r2SCAN+rVV10 run on Pt(MeCp)Me3 adsorbed on Mo(110), with half a layer of O in threefold hollows (2×1), coverage 0.89 per nm², intact finished: shortest non-bonded adsorbate C to surface Mo distance = 3.06 angstrom, largest adsorption-induced change in Pt-C bond length = 0.036 angstrom, largest change in C–C bond distance upon adsorption = 0.017 angstrom